Compound	Symmetry	Functional	Result
orthorhombic Ba1 Co1 O5 Y2	Pnma	HSE06	calculated band gap 3.66 eV
cubic Ag1 Au1 Cd2	Fm-3m	r2SCAN	reflectance (450 nm) 67 %; reflectance (550 nm) 63 %; reflectance (633 nm) 61 %; reflectance (650 nm) 63 %
monoclinic Cr2 K2 Mn1 S6	C2/m	r2SCAN	volume 21.6 Å³/atom
Sc4AuGa3	Pmm2	r2SCAN	states at the Fermi level per eV per atom of its element (Sc 3d) 0.92; states at the Fermi level per eV per atom of its element (Au 5d) 0.081; states at the Fermi level per eV per atom of its element (Ga 4s) 0.014; states at the Fermi level per eV per atom of its element (Ga 4p) 0.29
orthorhombic F7 Hf1 Rb1 Yb1	Cmcm	r2SCAN	absorption of a small sphere in water (400 to 700 nm) 1.3 μm²/μm³; absorption of a small sphere in water (700 to 1350 nm) 3.7 μm²/μm³
Cs2Hg2SnBr4	I4/mmm	r²SCAN+rVV10	interband ε2 (3 eV) 2.6; interband ε2 (5 eV) 3.2
orthorhombic Al4 Au3 La2 Si2	Cmmm	r2SCAN	volume 20.3 Å³/atom
La3CTe2	C2/c	r²SCAN+rVV10	volume 29.7 Å³/atom
tetragonal Cu2 Ga1 La1 Sn1	P4/nmm	r2SCAN	mean Bader charge (La) 1.51 e; mean Bader charge (Cu) -0.46 e; mean Bader charge (Ga) -0.19 e; mean Bader charge (Sn) -0.41 e
cubic Al1 Ir2 Mg1	Fm-3m	r2SCAN	mean Bader basin volume (Mg) 4.5 Å³; mean Bader basin volume (Ir) 23.2 Å³; mean Bader basin volume (Al) 4.6 Å³
rhombohedral Ca2 Ga1 Rh1	R3m	r²SCAN+rVV10	unscreened plasma energy of free electrons 4.43 eV; least unscreened plasma energy over polarisations 4.05 eV; lowest plasmon 7.80 eV; plasmonic quality −ε1/ε2 at 633 nm 0.58; sunlight absorbed by an opaque piece 37 %; daylight through a 10 nm film 44 %
6H-RbMgCl3	P63/mmc	r²SCAN+rVV10	electrons per atom (filled shells, Rb 4p) 6.0; band centre from the valence band top (filled shells, Rb 4p) -8.59 eV; electrons per atom (filled shells, Cl 3p) 5.8; band centre from the valence band top (filled shells, Cl 3p) -1.42 eV
MgGa2Cl8	C2/c	HSE06	calculated band gap 5.59 eV
monoclinic Cl6 Cu1 Rb1 Rh1	C2	r²SCAN+U+rVV10	site moments (Cu) 0.60 μB
tetragonal Ag1 Pt2 Y2	P4/mbm	r2SCAN	states at Fermi level with spin-orbit coupling 0.55 per eV per atom
Pd8AgBi2	Immm	r2SCAN	volume 17.4 Å³/atom
monoclinic Br6 H2 Se1	C2/c	r²SCAN+rVV10	volume 27.1 Å³/atom
tetragonal Ga4 Ru5 Ti1	P4/mmm	r2SCAN	interband ε2 (3 eV) 18; interband ε2 (5 eV) 8.2
monoclinic Al1 Au2 Ca8	C2/m	r2SCAN	absorption of a small sphere in water (400 to 700 nm) 46 μm²/μm³; absorption of a small sphere in water (700 to 1350 nm) 5.6 μm²/μm³
monoclinic Ce2 Cs3 La1 Te6	C2/m	r²SCAN+rVV10	sizes of spin moments (with spin-orbit coupling, Ce) 1.04 μB
tetragonal C1 Ca2 Mn2 Si2	I4/mmm	r²SCAN+rVV10	elastic constant (C11) 164 GPa; elastic constant (C12) 46.4 GPa; elastic constant (C13) 33.3 GPa; elastic constant (C33) 110 GPa; elastic constant (C44) 46.2 GPa; elastic constant (C66) 83.8 GPa
6H-Ba₃CaIr₂O₉	C2/c	r2SCAN	mean Bader basin volume (Ba) 23.1 Å³; mean Bader basin volume (Ca) 10.5 Å³; mean Bader basin volume (Ir) 10.9 Å³; mean Bader basin volume (O) 13.1 Å³
rhombohedral Mg2 Ni1 O6 W1	R3	r²SCAN+U	mean electron mass 4.30 m_e
monoclinic Ag1 Cl8 K2 U1	P2/m	r²SCAN+U	net moment 0.08 μB/atom